First-principles data

Within r2SCAN+rVV10, Fm-3m TiN(100) on P-4m2 InGaP2(100) [zincblende (110)] is found to have a shortest distance across of 2.66 Å and an interface dipole of -1.74 eV.

Within r2SCAN+rVV10, R-3c AlF3(0001) on P63/mmc WS2(0001) is found to have a shortest distance across of 2.93 Å and an interface dipole of -0.0602 eV.

Within r2SCAN+rVV10, Pnnm CaCl2(110) on a R-3m B6P(10-11) substrate is found to have a shortest distance across of 1.85 Å and an interface dipole of 0.0132 eV.

Within r2SCAN+rVV10, Fm-3m Ir(100) on a Pmmm KAuO2(010) substrate is found to have a shortest distance across of 3.45 Å and an interface dipole of 2.81 eV.

Fm-3m Al(110) on a R3c BiAlO3(11-20) substrate was studied in r2SCAN+rVV10, where its shortest distance across equals 1.75 Å.

Within r2SCAN+rVV10, P2_1/c Ca3WO6(10-1) on a P4_2/mnm SnO2(100) substrate is found to have a shortest distance across of 1.99 Å.

P-6m2 WC(10-10) on an I4_1/a BaWO4(001) substrate was studied in r2SCAN+rVV10, where its shortest distance across equals 2.84 Å and its interface dipole equals 0.362 eV.

Within r2SCAN+rVV10, Fd-3m MgAl2O4(100) on an I-4 ZnGa2Se4(001) substrate, lattice match 2 is found to have a shortest distance across of 1.84 Å.